Computed values

## monoclinic Ni$_5$AuAgIn$_5$ [No. 8], Pt-for-Ni substitution (Pt$_\text{Ni}$) (site 1 of 3), site fraction 1/15
TM results
electronic density of states near the Fermi level (within about 0.4 eV): 0.489 states/eV per atom